Computed values

| Crystal | Case | Functional | Calculated gap of the thin slab with its surface states (before the step) [eV] | Calculated gap of the thin slab with its surface states (at the transition state) [eV] | Calculated gap of the thin slab with its surface states (after the step, with any gaseous product gone) [eV] |
|---|---|---|---|---|---|
| α-cristobalite SiO2(101) with 4.9 single silanols per nm² | reaction O-H* + Ge(OMe)4 → O-Ge(OMe)3* + MeOH (first ligand exchange), 1.63 nm² cell | r²SCAN+rVV10 | 6.71 | 5.41 | 6.05 |